Calculated properties

Calculations on an H atom (of a hydroxyl; nearest O at 0.971 and 2.03 Å; its O has In at 2.19 Å (which has 6 O), In at 2.21 Å (5 O), In at 2.30 Å (5 O)) at an O vacancy holding two H (charge +2; as one H on metal and a hydroxyl; the missing O was bonded to 2 Ga and 1 Zn; nearest metals Ga at 2.0 Å, Zn at 2.1 Å, Ga at 2.5 Å, Ga at 3.1 Å and In at 3.4 Å) in InGaZnO₄ (amorphous) with DFT (r2SCAN) (remark: such values missed their lab check, which had only other elements; a learned potential made the glass) yield a quadrupole coupling C_Q of ²H of 0.281 MHz and a field-gradient asymmetry η of 0.04.